First-principles data

Task: estimate the r²SCAN result for LiNdTi$_2$O$_6$ (space group Pmc2$_1$) (remark: 4f moments left out).
Answer: net moment 0.0 μB/atom

Q: What does r²SCAN give for AgBi$_3$ (space group Imm2)?
A: The volume is 30 Å³/atom.

Q: What does HSE06 give for CsMnH$_3$ (space group P6$_3$/mmc)?
A: The theoretical least direct gap is 2.68 eV and the theoretical band gap with spin-orbit coupling is 2.64 eV.

Q: What does r2SCAN+rVV10 give for HfSnS$_3$ (1 0 0) (space group Pnma)?
A: The surface energy is 0.3 J/m2.